At the DFT (PBEsol) level, a (010) slab of Ga4PAsSb2 [Cm, monoclinic] (d_slab = 10.3 Å) shows an EA of 4.19 eV.

According to DFT (PBE), a neutral Fe monovacancy in niobium iron antimonide [F-43m, cubic] (supercell size: 24 atoms) (remark: doubtful: the moment doesn't fit the electron count, so bands are partly filled on this k-mesh) has a net magnetic moment of the simulation cell (spin only) of 1.778 μB and a maximum spin magnetic moment on a single atom of 0.162 μB.

According to WC, O substituting for N (site 3 of 3) in Zr6CN5 [Cmmm] (20% O) has a DOS near E_F (about ±0.4 eV) of 0.340 states/eV per atom.

At the SCAN level, a sheet of In2GaSe2S (remark: doubtful) shows an EA of 4.36 eV.

At the DFT (PBE) level, the (111) surface of TeS3 [Im-3m] (8.0 Å film) shows an average distance from each atom to its closest neighbor of 2.469 Å, a z_max − z_min of the slab's atomic positions of 6.702 Å and a minimum atomic pair distance r_min of 2.357 Å.

At the SCAN level, Hf2ZrSn3N8 [C2/m, monoclinic] (remark: doubtful: it includes the strain energy of another functional's geometry) shows a formation energy referenced to the R-3m phases of Hf3Sn3N8 and Zr3Sn3N8 of 0.803 meV atom⁻¹.

At the DFT-LDA level, a (001) slab of TiCr2Si6 [C222, orthorhombic] (d_slab = 19.0 Å) (remark: doubtful) shows a workfunction of 4.66 eV.

According to DFT (PBE), TiSnS4 [Imma] has a unit-cell parameter a of 6.980 Å, a b of 7.435 Å, a c lattice constant of 10.38 Å, a density ρ of 3.634 g/cm^3, an average distance from each atom to its closest neighbor of 2.482 Å and a minimum atomic pair distance r_min of 2.442 Å.

According to DFT (PBEsol), a Br-for-Se substitution in a sheet of TaWS3Se (x_Br = 25%) (remark: doubtful) has a workfunction of 5.35 eV.

According to DFT (PBEsol), Fe2GeSi [P-6m2, hexagonal] has a DOS near E_F (about ±0.4 eV) of 0.805 states/eV per atom, a spin polarisation in the vicinity of the Fermi level of -58.00 % and a maximum spin magnetic moment on a single atom of 1.212 μB.

According to DFT (r2SCAN), Ba4ICl7 [Pm, monoclinic] has a S-wave velocity of the polycrystalline material of 1.769 km s⁻¹ and a Debye temperature (elastic) of 187.8 K.

According to DFT-LDA, a neutral Fe-on-Bi antisite in rhombohedral BiFeO3 [R3c] (30-atom cell) has a net magnetic moment of the simulation cell (spin only) of 5 μB and a maximum spin magnetic moment on a single atom of 4.037 μB.

According to HSE06@PBE, a Ge-for-Si substitution in SiC7 [P-42m, tetragonal] (-1% biaxial strain in the (001) plane, 1/4 doping) has a calculated largest energy gap near the Fermi level of 3.514 eV and a calculated energy gap between occupied and unoccupied states of 3.514 eV.

At the PET-OMat-S (machine-learned potential) level, In3Al2AsSb4 [R3m, rhombohedral] shows a softest optical mode frequency at q = 0 (negative if unstable) of 25.88 cm⁻¹.

According to DFT (r2SCAN), a (110) slab of γ-magnesium silver antimonide (d_slab = 4.6 Å) has a workfunction of 3.87 eV.

At the DFT (PBE) level, a neutral Ga monovacancy (site 2 of 3) in GaAlN2 [Cm, monoclinic] (36-atom supercell, referenced to the pure elements) (remark: doubtful: it includes the strain energy of another functional's geometry) shows a formation energy E_f of 7.24 eV.